the N(CH3)2/C54-TiSi2(131) adlayer (Si/Ti-terminated substrate, axes a < b < c) (slab area 1.11 × 10⁻¹⁴ cm² per cell) was studied in r2SCAN+rVV10//rev-vdW-DF2 (remark: not checked against measurements), where its ΔE_f per adsorbate at θ = 0.9 nm⁻² (ref. CH4(g), NH3(g), H2(g)) equals 0.93 eV, its ΔE_f per adsorbate at θ = 1.8 nm⁻² (ref. CH4(g), NH3(g), H2(g)) equals 0.91 eV, its ΔE_f per adsorbate at θ = 2.7 nm⁻² (ref. CH4(g), NH3(g), H2(g)) equals 0.90 eV, its ΔE_f per adsorbate at θ = 3.6 nm⁻² (ref. CH4(g), NH3(g), H2(g)) equals 1.02 eV, its ΔE_f per adsorbate at θ = 4.5 nm⁻² (ref. CH4(g), NH3(g), H2(g)) equals 1.16 eV and its ΔE_f per adsorbate at θ = 5.4 nm⁻² (ref. CH4(g), NH3(g), H2(g)) equals 1.34 eV.

Within rev-vdW-DF2, tetragonal MoSi2(112) slab with Si termination and a SiH adsorbate layer (slab area 1.24 × 10⁻¹⁴ cm² per cell) (remark: not checked against measurements; the surface itself rearranges; at best metastable in rev-vdW-DF2) is found to have an E_form per adsorbate (mean, 12.1 nm⁻², reference states SiH4(g), H2(g)) of -0.15 eV and an E_form per adsorbate (mean, 12.9 nm⁻², reference states SiH4(g), H2(g)) of -0.12 eV.

an adlayer of Me-amd on Ni/Si-terminated NiSi(111) (1.54 nm² cell, Me-amd: N,N'-dimethylacetamidinate) was studied in RPBE//rev-vdW-DF2 (remark: not checked against measurements), where its ΔE_f per adsorbate at θ = 0.6 nm⁻² (ref. CH4(g), NH3(g), H2(g)) equals 4.39 eV, its ΔE_f per adsorbate at θ = 1.3 nm⁻² (ref. CH4(g), NH3(g), H2(g)) equals 4.56 eV, its ΔE_f per adsorbate at θ = 1.9 nm⁻² (ref. CH4(g), NH3(g), H2(g)) equals 4.67 eV, its ΔE_f per adsorbate at θ = 2.6 nm⁻² (ref. CH4(g), NH3(g), H2(g)) equals 4.92 eV, its ΔE_f per adsorbate at θ = 3.2 nm⁻² (ref. CH4(g), NH3(g), H2(g)) equals 5.21 eV and its ΔE_f per adsorbate at θ = 3.9 nm⁻² (ref. CH4(g), NH3(g), H2(g)) equals 5.78 eV.

an adlayer of Me-amd on Si-terminated CoSi2(111) (1.12 nm² cell, Me-amd: N,N'-dimethylacetamidinate) was studied in r2SCAN+rVV10//rev-vdW-DF2 (remark: not checked against measurements; the surface itself rearranges; a forced packing, past saturation; the thin slab's top layer has slid), where its ΔE_f per adsorbate at θ = 4.5 nm⁻² (ref. CH4(g), NH3(g), H2(g)) equals 4.58 eV and its ΔE_f per adsorbate at θ = 5.4 nm⁻² (ref. CH4(g), NH3(g), H2(g)) equals 5.24 eV.

Within r2SCAN+rVV10//rev-vdW-DF2, an adlayer of atomic P on Pt(111) (1.29 nm² cell) (remark: the surface itself rearranges) is found to have an E_form per adsorbate (mean, 9.3 nm⁻², reference states PH3(g), H2(g)) of -1.48 eV and an E_form per adsorbate (mean, 11.7 nm⁻², reference states PH3(g), H2(g)) of -1.18 eV.

an adlayer of tmm on Ru(10-11) (0.93 nm² cell, tmm: trimethylenemethane) was studied in optB88-vdW//rev-vdW-DF2 (remark: a forced packing, past saturation), where its E_form per adsorbate (mean, 5.4 nm⁻², reference states CH4(g), H2(g)) equals 3.90 eV.

Within r2SCAN+rVV10//rev-vdW-DF2, an adlayer of SiH on Co/Si-terminated CoSi(100) (1.17 nm² cell) (remark: not checked against measurements; the surface itself rearranges; the slab's lower magnetic state isn't used) is found to have an E_form per adsorbate (mean, 13.7 nm⁻², reference states SiH4(g), H2(g)) of -0.46 eV and an E_form per adsorbate (mean, 14.5 nm⁻², reference states SiH4(g), H2(g)) of -0.38 eV.

Within r2SCAN+rVV10//rev-vdW-DF2, surface-bound NH2 on the (110) facet of tungsten (slab area 1.14 × 10⁻¹⁴ cm² per cell) is found to have an E_form per adsorbate (mean, 0.9 nm⁻², reference states NH3(g), H2(g)) of -1.45 eV, an E_form per adsorbate (mean, 3.5 nm⁻², reference states NH3(g), H2(g)) of -1.46 eV, an E_form per adsorbate (mean, 5.3 nm⁻², reference states NH3(g), H2(g)) of -1.42 eV, an E_form per adsorbate (mean, 7.0 nm⁻², reference states NH3(g), H2(g)) of -1.42 eV, an E_form per adsorbate (mean, 7.9 nm⁻², reference states NH3(g), H2(g)) of -1.30 eV and an E_form per adsorbate (mean, 8.8 nm⁻², reference states NH3(g), H2(g)) of -1.20 eV.

Within RPBE//rev-vdW-DF2, surface-bound CH3O on the mixed Hf/N-terminated (100) plane of HfN (slab area 1.03 × 10⁻¹⁴ cm² per cell) (remark: not checked against measurements; lies above a mixture of thinner and denser layers in rev-vdW-DF2; the program warned about an electronic state) is found to have a ΔE_f per adsorbate at θ = 2.9 nm⁻² (ref. CH4(g), H2O(g), H2(g)) of -0.27 eV, a ΔE_f per adsorbate at θ = 3.9 nm⁻² (ref. CH4(g), H2O(g), H2(g)) of -0.24 eV and a ΔE_f per adsorbate at θ = 5.8 nm⁻² (ref. CH4(g), H2O(g), H2(g)) of -0.21 eV.

Within r2SCAN+rVV10//rev-vdW-DF2, surface-bound OH on the (111) facet of nickel (slab area 0.85 × 10⁻¹⁴ cm² per cell) (remark: not checked against measurements; its magnetic state may differ from rev-vdW-DF2's) is found to have an E_form per adsorbate (mean, 4.7 nm⁻², reference states H2O(g), H2(g)) of -0.76 eV, an E_form per adsorbate (mean, 7.1 nm⁻², reference states H2O(g), H2(g)) of -0.56 eV and an E_form per adsorbate (mean, 9.4 nm⁻², reference states H2O(g), H2(g)) of -0.50 eV.

Within optB88-vdW//rev-vdW-DF2, an adlayer of NH2 on Al/Co-terminated CoAl(110) (0.91 nm² cell) (remark: not checked against measurements; the surface itself rearranges; at best metastable in rev-vdW-DF2) is found to have an E_form per adsorbate (mean, 14.3 nm⁻², reference states NH3(g), H2(g)) of -0.05 eV and an E_form per adsorbate (mean, 15.4 nm⁻², reference states NH3(g), H2(g)) of 0.18 eV.

Within r2SCAN+rVV10//rev-vdW-DF2, an adlayer of atomic Ti on Al-terminated Al3Ti(110) (1.4 nm² cell) (remark: not checked against measurements; lies above a mixture of thinner and denser layers in rev-vdW-DF2; may include the slab's own magnetism) is found to have a ΔE_f per adsorbate at 5.7 nm^-2 vs. Ti(s), mean of 0.37 eV and a ΔE_f per adsorbate at 8.6 nm^-2 vs. Ti(s), mean of 0.34 eV.